When Rh2IrZn9 (P-1) is calculated with r2SCAN meta-GGA, the Fermi-level DOS including spin-orbit effects is 0.36 per eV per atom and the cohesive energy with SOC is 2.76 eV atom⁻¹.
When Pd5AgTe (P4/mmm) is calculated with r2SCAN meta-GGA, the Fermi-level DOS including spin-orbit effects is 0.39 per eV per atom.
When AgGeTeSe (P4mm, No. 99) is calculated with r2SCAN+rVV10, the Fermi-level DOS including spin-orbit effects is 0.36 per eV per atom.
When Mn2TiHf (Fm-3m, No. 225) is calculated with r2SCAN meta-GGA, the Fermi-level DOS including spin-orbit effects is 1.32 per eV per atom and the cohesive energy with SOC is 4.33 eV atom⁻¹.
When Zn12Au7Ba2 (P-6, No. 174) is calculated with r2SCAN meta-GGA, the Fermi-level DOS including spin-orbit effects is 0.27 per eV per atom.
We ran r2SCAN+rVV10 on Pd2BaSb2 (I4/mmm, No. 139) and found that its Fermi-level DOS including spin-orbit effects is 0.39 per eV per atom.
We ran r2SCAN+rVV10 on Ba2CaPd4Bi3 (P-4m2) and found that its Fermi-level DOS including spin-orbit effects is 0.51 per eV per atom.
When MgPd9Bi2 (P4/mmm) is calculated with r2SCAN meta-GGA, the Fermi-level DOS including spin-orbit effects is 0.24 per eV per atom.
We ran r2SCAN meta-GGA on La2Ir5B2 (R-3m) and found that its Fermi-level DOS including spin-orbit effects is 0.31 per eV per atom and its cohesive energy with SOC is 6.53 eV atom⁻¹.
When Au5Cu4Mg (P4/mmm, No. 123) is calculated with r2SCAN meta-GGA, the Fermi-level DOS including spin-orbit effects is 0.28 per eV per atom.
When AuTi2ZrC (P4/mmm, No. 123) is calculated with r2SCAN meta-GGA, the Fermi-level DOS including spin-orbit effects is 0.42 per eV per atom.
We ran r2SCAN meta-GGA on SnCoMg (P4/nmm, No. 129) and found that its Fermi-level DOS including spin-orbit effects is 0.42 per eV per atom.
When MnWV2 (P4/mmm, No. 123) is calculated with r2SCAN meta-GGA, the Fermi-level DOS including spin-orbit effects is 0.43 per eV per atom and the cohesive energy with SOC is 5.12 eV atom⁻¹.
We ran r2SCAN+rVV10 on BiCuCa (F-43m, No. 216) and found that its Fermi-level DOS including spin-orbit effects is 0.07 per eV per atom.
When PaCsTe2 (R-3m, No. 166) is calculated with r2SCAN+rVV10, the Fermi-level DOS including spin-orbit effects is 0.50 per eV per atom.
We ran r2SCAN meta-GGA on TaNbMo3 (C2/m) and found that its Fermi-level DOS including spin-orbit effects is 0.50 per eV per atom.